{"formula": "ordered Sn0.5Ge0.25Si0.25O2", "sg": "#12", "xc": "DFT-PBEsol", "volume per atom [Å^3/atom]": 10.4}
{"formula": "Ag2 Cd1 S2 Se2 Si1", "sg": "#7", "xc": "DFT-PBEsol", "remark": "doubtful", "reciprocal of the direction-averaged inverse hole effective mass [m₀]": 0.821}
{"formula": "Ba2 O6 Ta1 Ti1", "sg": "#225", "xc": "DFT-r2SCAN", "cell parameter a [angstrom]": 8.108, "crystallographic density Dx [g/cm3]": 7.471, "mean NN distance [angstrom]": 2.191}
{"formula": "As1 Au1 Sr1", "sg": "#187", "xc": "DFT-r2SCAN", "electronic DOS in a window of about ±0.2 eV centered on the Fermi energy [states/eV per atom]": 0.196, "mean magnitude of the group velocity on the Fermi surface [10⁵ m/s]": 3.817}
{"formula": "Cu2 In1 W1", "sg": "#123", "xc": "PET-MAD-S 1.6 (machine-learned potential)", "modulus of rigidity (Hill average) [GPa]": 43.89, "Young's modulus E in the Hill approximation [GPa]": 118.4, "elastic stiffness constant C11 [GPa]": 255.3, "elastic stiffness constant C12 [GPa]": 93.24, "elastic stiffness constant C13 [GPa]": 103.3, "elastic stiffness constant C33 [GPa]": 132.1}
{"formula": "body-centered cubic sulfur hexafluoride", "case": "at 4 GPa", "xc": "HSE06+BSE", "EB of the lowest-lying direct exciton [eV]": 4.245, "energy of the lowest optically active exciton [eV]": 7.061, "n at 589 nm including e–h interaction": 1.434}
{"formula": "Au1 Ca2 Co3", "sg": "#166", "case": "+2% biaxial strain in the (10-10) plane", "xc": "PBEsol+DMFT", "largest paramagnetic-state d-shell local moment at long times [μB]": 1.048, "largest unscreened (instantaneous) d-shell local moment [μB]": 1.624, "quasiparticle mass enhancement": 3.758}
{"formula": "vanadium diselenide", "sg": "#160", "case": "at 2 GPa", "xc": "r2SCAN+D3(BJ)", "lowest optical phonon frequency at Γ (imaginary shown as negative) [cm-1]": 134.5}
{"formula": "Mg3ZnO4", "sg": "P3m1", "case": "-1% uniaxial strain along [0001]", "xc": "PBEsol0", "calculated bandgap [eV]": 4.50}
{"formula": "Al1 Be1 In1 Se4", "sg": "#82", "xc": "DFT-r2SCAN", "crystallographic density Dx [g/cm3]": 4.599, "mean NN distance [angstrom]": 2.330, "cell parameter a [angstrom]": 5.576, "unit cell dimension c [angstrom]": 10.84, "average Be-site bond length (4 nearest neighbors) [angstrom]": 2.261}
{"formula": "Cd1 Cs2 F6 Rb1", "sg": "#12", "xc": "DFT-HSE06", "volume per atom [Å^3/atom]": 21.9}
{"formula": "Mn2NiPt9", "sg": "P-3m1", "case": "+2.4% biaxial strain in the (0001) plane", "xc": "DFT-PBEsol", "volume per atom [Å^3/atom]": 14.8}
{"formula": "N2 Y3", "sg": "#166", "xc": "HSE06+D3(BJ)", "lowest optical phonon frequency at Γ (imaginary shown as negative) [cm-1]": 96.49}
{"formula": "B2 Ba1 Hf1 O6", "sg": "#148", "case": "+2% uniaxial strain along [11-20]", "xc": "DFT-PBEsol", "remark": "without LO-TO splitting", "ω_max(Γ) [cm-1]": 1244}
{"formula": "I4 Na1 Rb2 Tl1", "sg": "#10", "xc": "DFT (LDA)", "remark": "without LO-TO splitting", "ω_max(Γ) [cm-1]": 121}
{"formula": "Ba2 Ga3 In2 Si3", "sg": "#5", "xc": "DFT-HSE06", "electronic DOS in a window of about ±0.4 eV centered on the Fermi energy [states/eV per atom]": 0.282}
{"formula": "B1 In2 P3", "sg": "#119", "xc": "DFT-PBEsol", "lowest optical phonon frequency at Γ (imaginary shown as negative) [cm-1]": 50.48, "average lattice thermal conductivity at 300 K [W/m·K]": 12.35, "300 K lattice thermal conductivity (LTC) transverse to the c axis [W/m·K]": 13.86, "orientation-averaged phonon thermal conductivity at 300 K for isotopically pure material [W/m·K]": 12.41}
{"formula": "Zn2Al", "sg": "Cmmm", "xc": "r2SCAN+rVV10", "electronic DOS in a window of about ±0.2 eV centered on the Fermi energy [states/eV per atom]": 0.280}
{"formula": "Ir2 V1 Zn1", "sg": "#123", "case": "+2% biaxial strain in the (001) plane", "xc": "DFT-PBEsol", "volume per atom [Å^3/atom]": 13.7}
{"formula": "Rb2VMnF6", "sg": "Fm-3m", "xc": "MACE-MPA-0 (machine-learned potential)", "volume per atom [Å^3/atom]": 15.9}
{"formula": "Al1 Ga1 N1 Sb1", "sg": "#156", "xc": "DFT-PBEsol", "lowest optical phonon frequency at Γ (imaginary shown as negative) [cm-1]": -26.29}
{"formula": "Pd2 Ta1", "sg": "#63", "case": "-0.8% biaxial strain in the (001) plane", "xc": "DFT-HSE06", "remark": "doubtful", "strain energy per atom [meV per atom]": 2.984, "average in-plane stress (tensile positive) [GPa]": -3.905}
{"formula": "Ruddlesden-Popper Ba2ZrO4", "sg": "#139", "case": "+2.25% shear strain between [110] and [001]", "xc": "DFT-PBEsol", "remark": "without LO-TO splitting", "ω_max(Γ) [cm-1]": 532}
{"formula": "chalcopyrite CuAlSe2", "sg": "I-42d", "case": "+1.5% uniaxial strain along [110]", "xc": "DFT-r2SCAN", "remark": "without LO-TO splitting", "ω_max(Γ) [cm-1]": 362}